HSE06 predicts that a Ru interstitial (Ru_i) in monoclinic HfO2 [P2_1/c] (total magnetic moment 1 μB for q = +1 and 0 μB for q = 0) has a generalized coordinate change ΔQ, charge states +1/0 of 2.75 amu^½ Å and a largest single-atom relaxation between charge states +1 and 0 of 0.14 Å.

DD-r²SCAN gives interstitial N (N_i) in beta-Si3N4 [P6_3/m] (spin magnetic moments of 0 and 1 μB in charge states -1 and -2, respectively, metastable in charge state -1) (remark: one charge is never the lowest (negative U)) a generalized coordinate change ΔQ, charge states -1/-2 of 3.46 amu^½ Å and a largest single-atom relaxation between charge states -1 and -2 of 0.49 Å.

DD-r²SCAN gives the Si vacancy (V_Si) in α-quartz SiO2 (spin magnetic moments of 1 and 0 μB in charge states -3 and -4, respectively, metastable in charge state -4) (remark: an unsure charge correction) a generalized coordinate change ΔQ, charge states -3/-4 of 10.79 amu^½ Å and a largest single-atom relaxation between charge states -3 and -4 of 0.85 Å.

HISS predicts that a Mn-on-Si substitution (Mn_Si) in 4H-SiC (h configuration on the Si sublattice, M(q = -1) = 4 μ_B, M(q = -2) = 5 μ_B) has a generalized coordinate change ΔQ, charge states -1/-2 of 0.64 amu^½ Å and a largest single-atom relaxation between charge states -1 and -2 of 0.08 Å.

r2SCAN gives the Pt-Sn pair (Pt_Si–Sn_Si) in Si (total magnetic moment 0 μB for q = +2 and 1 μB for q = +1) (remark: one charge would lose its carrier to a band) a generalized coordinate change ΔQ, charge states +2/+1 of 2.21 amu^½ Å and a largest single-atom relaxation between charge states +2 and +1 of 0.11 Å.